When ThOI [R-3m] is calculated with r2SCAN+rVV10, the principal component of the electric field gradient at the thorium site is 11.7 ×10²¹ V/m², the Th quadrupolar asymmetry parameter ηQ is 0.00, the Th quadrupolar coupling constant CQ (absolute value) is 876 MHz, the highest pure quadrupole resonance frequency of thorium is 263 MHz, the principal component of the electric field gradient at the oxygen site is 0.41 ×10²¹ V/m² and the O quadrupolar asymmetry parameter ηQ is 0.00.

When monoclinic CsRbAuSb [P21/m] is calculated with hybrid DFT (HSE06), the computed VBM–CBM gap is 1.5 eV.

We ran r2SCAN+U on tetragonal Li6CrCl8 [I4/mmm] and found that its average electron effective mass is 3.30 m0.

When Tl2Ca4O6(CO3) [Imm2] is calculated with DFT (r2SCAN), the energy separation ΔE to the next valence band is 0.12 eV.

When monoclinic LiZr(CO3)(PO4) [P21] is calculated with hybrid DFT (HSE06), the computed direct gap Eg^dir is 6.37 eV and the computed SOC-corrected band gap is 6.27 eV.

When orthorhombic strontium pyroniobate (Sr2Nb2O7) [Cmcm] is calculated with DFT (r2SCAN), the first-order pressure coefficient of the electronic gap is 22.0 meV/GPa, the computed band gap volume deformation potential is -2.73 eV, the computed slope of the minimum direct gap vs. ln(V/V0) is -2.51 eV and the B is 124 GPa.

We ran r2SCAN+rVV10 on monoclinic Sr3Au4Bi2 [C2/m] and found that its absorptive part of the interband relative permittivity at 0.5 eV is 29, its absorptive part of the interband relative permittivity at 0.75 eV is 18, its absorptive part of the interband relative permittivity at 1 eV is 14, its absorptive part of the interband relative permittivity at 1.25 eV is 9.9, its absorptive part of the interband relative permittivity at 1.5 eV is 8.8 and its absorptive part of the interband relative permittivity at 2 eV is 20.

When monoclinic HgPu(PO4)2 [C2/m] is calculated with DFT (r2SCAN), the shortest P–O distance is 1.53 angstrom, the shortest Hg–O distance is 2.01 angstrom and the shortest Pu–O distance is 2.20 angstrom.